DFT results

* cubic pyrochlore calcium pyrotantalate, Re atom occupying a Ca lattice site, site fraction 1/8: hybrid DFT (HSE06) calculated largest gap near E_F 1.655 eV, calculated energy gap between occupied and unoccupied states 1.655 eV, net spin magnetisation per cell 5 Bohr magnetons, maximum local spin moment 2.748 Bohr magnetons
* Mg2CdZnTe4 (space group Amm2): DSH calculated largest gap near E_F 2.764 eV, calculated energy gap between occupied and unoccupied states 2.764 eV
* BaAgSbSe3 (space group P21/m), Bi substituting for Sb, 1 in 4: DD-PBE0 calculated largest gap near E_F 1.206 eV, calculated energy gap between occupied and unoccupied states 1.206 eV
* trigonal Ac2PH2Br (space group No. 164), neutral Ac vacancy defect, 24 atoms/cell: hybrid DFT (HSE06) calculated largest gap near E_F 1.989 eV, calculated energy gap between occupied and unoccupied states 0.000 eV